First-principles data

Q: What does r2SCAN give for the calcium cadmium oxide Ca₃CdO₄ (I4/mmm)?
A: The shear modulus G is 75 GPa and the elastic modulus is 186 GPa.

Task: estimate the r2SCAN result for Ba2MgPoO6 (Fm-3m).
Answer: shear modulus G 75 GPa and elastic modulus 185 GPa

Task: estimate the r2SCAN+rVV10 result for GeSbS₃ (R3̄).
Answer: shear modulus G 8 GPa and elastic modulus 21 GPa

Task: estimate the r2SCAN result for NbCoSi (P-62m).
Answer: shear modulus G 123 GPa and elastic modulus 311 GPa